| crystal | space group | method | result |
|---|---|---|---|
| CsLaGeS4 | P21/m, #11 | r²SCAN+rVV10 | formation enthalpy -1.56 eV/atom |
| CaCuMg6O8 | P4/mmm | r2SCAN | μ_Cu 0.64 μB |
| Mg2PtCu | I-4m2, #119 | r2SCAN | electronic density of states N(E_F) with SO coupling 0.34 per eV per atom; SOC-corrected cohesive energy 3.57 eV/atom |
| Ca2IrC | P4/mmm, #123 | r2SCAN | interband contribution to ε_2 at 0.5 eV 8.5; interband contribution to ε_2 at 0.75 eV 9.4; interband contribution to ε_2 at 1 eV 11; interband contribution to ε_2 at 1.25 eV 6.1; interband contribution to ε_2 at 1.5 eV 6.7; interband contribution to ε_2 at 2 eV 8.1 |
| Cu2CoMn3(PO4)6 | P1, #1 | r²SCAN+U shifted to the HSE06 gap | refractive index in the long-wavelength limit 2.01; ion-clamped dielectric constant 4.03; refractive index at 589 nm 2.26; optical anisotropy Δn in the long-wavelength limit 0.100; birefringence at 589 nm 0.208; direct optical absorption onset E_onset at 1 μm⁻¹ 2.20 eV |
| Ni2RhZn3 | Cmmm, #65 | r2SCAN | C_abs/V of a small sphere in water (400–700 nm) 22 μm²/μm³; C_abs/V of a small sphere in water (700–1350 nm) 5.2 μm²/μm³ |
| HfIr2 | I41/amd, #141 | r2SCAN | interband contribution to ε_2 at 0.5 eV 65; interband contribution to ε_2 at 0.75 eV 29; interband contribution to ε_2 at 1 eV 26; interband contribution to ε_2 at 1.25 eV 23; interband contribution to ε_2 at 1.5 eV 18; interband contribution to ε_2 at 2 eV 27 |
| YNbGa | P4/nmm | r2SCAN | width of the hyperbolic frequency range 0.07 eV; mean interband ε″ (800–2500 nm) 28 |